DFT results

According to revTPSS, Zr4AlC3 (P63/mmc, no. 194) has a net magnetic moment μ of 0.00 μ_B/atom.
At the HSE06+D3 level, In7GaAs8 (P-4m2, no. 115) shows a net magnetic moment μ of 0.00 μ_B/atom.
At the r2SCAN+rVV10 level, Rb2HgSnSe4 (I-42m, no. 121) shows a net magnetic moment μ of 0.00 μ_B/atom.
According to r2SCAN+rVV10, Y7Pd2Te2 (Imm2, no. 44) (remark: the magnetic order is undecided) has a net magnetic moment μ of 0.05 μ_B/atom.